HSE06-D3(BJ)//r²SCAN+rVV10 gives the etch reaction CuCl(s) + HI(g) → CuI(g) + HCl(g) of bulk CuCl (F-43m) (remark: only r2SCAN+rVV10 has a lab check's verdict) a net reaction energy per atom removed of 2.08 eV.
r2SCAN meta-GGA predicts that BP (F-43m) with Si on 1.56% of the B sites (6.7×10²⁰ cm⁻³) (periodic array of neutral dopants, at the undoped r2SCAN lattice, no spin-orbit coupling) (remark: the same calculation in HSE06 missed its lab check) has a theoretical band gap change of the undoped host at the same electron concentration in a jellium background of -0.005 eV, an electron optical mass in the jellium-doped pure host at equal carrier density of 0.376 m_0 and a Drude plasma frequency of the pristine host with the same electron concentration and a uniform compensating background of 1.57 eV.